Simulation summary

1. SnSi4Ge5 in I-4m2, -3.6% biaxial strain in the (001) plane: GFN1-xTB (tight binding) strain energy per atom 21.89 meV per atom, mean in-plane normal stress in the tension-positive convention -4.190 GPa
2. tungsten molybdenum oxide WMoO4 in P-6m2, -1% (0001) biaxial strain: PBE+D3(BJ) (remark: without LO-TO splitting) maximum zone-center phonon frequency (no LO-TO splitting) 734 cm^-1
3. Se (selenium) in P3121, +1% axial strain in the [0001] direction: PBE+D3(BJ) strain energy per atom 0.563 meV per atom, uniaxial stress (+ tensile, − compressive) 0.670 GPa
4. intermetallic Ta2CoCu in P4/mmm: r2SCAN volume per atom 14.2 Å³/atom
5. Pt4GeSi3 in Pm, +1.2% uniaxial strain along [100]: PBEsol unit-cell edge length a 5.697 Å, length of lattice vector b 3.599 Å, c-axis length 5.962 Å, ρ_calc 12.73 g/cm^3, mean nearest-neighbor separation 2.435 Å, min. Ge–1NN distance 2.507 Å
6. intermetallic PtRu2GaAl2 in Cmmm, external pressure of 10 GPa: PBE density of states at the Fermi level 0.210 states/eV per atom
7. tetragonal lead titanate in P4mm, external pressure of 16 GPa: AM05 (remark: doubtful) electron effective mass 0.61 m₀
8. In4AsSb3 in P-4m2: PBE+D3(BJ) volume per atom 33.7 Å³/atom
9. hafnium zirconium niobium oxide HfZrNb2O8 in P2: PBEsol calculated electronic band gap 0.00 eV
10. barium calcium titanium oxide BaCaTi2O6 in Fm-3m: r2SCAN electron effective mass 0.61 m₀
11. SnCsI2Br in Imma, Imma configuration: PBEsol Debye characteristic temperature from elastic data 132.7 K
12. intermetallic LiSr4Mg in I422, +3% biaxial strain parallel to (100), zero out-of-plane strain: PBEsol DOS near EF (about ±0.2 eV) 1.117 states/eV per atom, strain energy per atom 6.866 meV per atom, mean in-plane normal stress in the tension-positive convention 0.856 GPa